Simulation summary

formula	symmetry	system	theory	calculated band gap [eV]	experiment
cesium rubidium calcium antimonide (CsRbCa2Sb2)	P4mm, #99	using the CsRbCa2Bi2 cell parameters	r2SCAN	1.88	-
Sb3Al2AsN2P2	Cm, #8	using the In3Al2AsN2P2 cell parameters	AM05	0.00	-
L12 Ni3Mn	Pm-3m, #221	using the Ni3Pd cell parameters	r2SCAN	0.00	unstrained Ni3Mn (ordered fcc, Pm-3m): band gap = 0 eV (metallic, no gap)
potassium indium tungstate	P-3m1, #164	-	HSE06	6.28	-
K2AcSbSe4	P2/m, #10	-	DSH	2.17	-
Zr-Cu-Zn compound ZrCu2Zn	Fm-3m, #225	-	optB88-vdW	0.00	-
HgYOSe	C2, #5	-	r2SCAN0	3.00	-
Na5NCl2	R-3m, #166	-	HSE06	0.54	-